Simulation summary

formula & space group & system & method & remark & substitution energy E$_{sub}$ [eV] \\
\hline
lithium iron tin oxide LiFeSn$_{2}$O$_{6}$ & C2/c, no. 15 & Cd replacing Fe, 1 in 4 & HSE06 & not the ground state; doubtful: it includes the strain energy of another functional's geometry & 3.9 \\
Ti3Pd5 & P4/mmm & Sr substituting for Ti (next to 10 Pd and 4 Ti), 1 in 12 & r2SCAN & - & 2.4 \\
La2Ir4CuP3 & P-4m2 & Lu substituting for La, 1 in 6 & rev-vdW-DF2 & doubtful: it includes the strain energy of another functional's geometry & 0.4 \\
titanium sulfide TiS$_{2}$ & I4$_{1}$/amd, no. 141 & Pd replacing Ti, 1 in 8 & LDA & doubtful: it includes the strain energy of another functional's geometry & 3.8 \\
As$_{3}$Ga$_{8}$P$_{2}$Sb$_{3}$ & Pm, no. 6 & Ge replacing Ga (site 1 of 8), 1 in 16 & HSE06 & doubtful & 1.6 \\
intermetallic ZrTa$_{4}$ & I4/m, no. 87 & Nb replacing Ta, 1 in 20 & HSE06 & - & -0.1 \\
BrCl$_{2}$IMn$_{2}$ & Cm, no. 8 & Cu replacing Mn (next to 3 Br and 3 Cl), 1 in 8 & LDA & doubtful: it includes the strain energy of another functional's geometry & 0.8 \\
intermetallic WAl$_{5}$ & P6$_{3}$22, no. 182 & Re replacing W, 1 in 6 & r2SCAN & - & -0.4 \\
ordered In$_{1.5}$Al$_{0.5}$Se$_{3}$ & Cm, no. 8 & Bi replacing Se (site 2 of 6), 1 in 18 & LDA & doubtful: it includes the strain energy of another functional's geometry & 1.3 \\
Sr2CaPt4Ga3 & C222 & Au substituting for Pt (site 3 of 3), 1 in 12 & BEEF-vdW & doubtful: it includes the strain energy of another functional's geometry & 0.4 \\
aluminum antimonide AlSb & - & Au replacing Al, 1 in 27 & r2SCAN & - & 1.6 \\
Ge5Te6 & C2/m & In substituting for Ge (site 2 of 3), 1 in 15 & PET-OMat-S (machine-learned potential) & doubtful: it includes the strain energy of another functional's geometry & -0.5 \\
Hg$_{4}$S$_{2}$SeTe & Pmm2, no. 25 & As replacing Se, 1 in 4 & SevenNet-0 (machine-learned potential) & - & 0.6 \\
intermetallic NaMnBi & P4/nmm, no. 129 & Sn replacing Bi, 1 in 8 & r2SCAN & doubtful & 0.8 \\
magnesium oxide MgO & - & Cr replacing Mg, 1 in 27 & GAM & - & 2.7 \\
Hf5Zn & Cmmm & Zr substituting for Hf (site 1 of 3), 1 in 30 & r2SCAN & - & -0.1 \\